Calculated properties

formula; space group; case; method; result
MgPb2S3(010) slab; Immm; film 11.5 angstroms in thickness; r²SCAN; γ_surf 0.15 J/m2
In3As2Sb; Pmm2; Se dopant on an As site (site 2 of 3), doped with 25% selenium; r²SCAN; computed energy gap between occupied and unoccupied states 0.000 eV
BaAu2Sn(11-20) slab; R-3m; film 11.9 angstroms in thickness; rMS-RPBEl; WF 3.57 eV
AgCu2Sn4; -; (10-11) slab, approximately 7 Å thick, indexed in the unit cell of the ordered structure; HSE06; WF 4.21 eV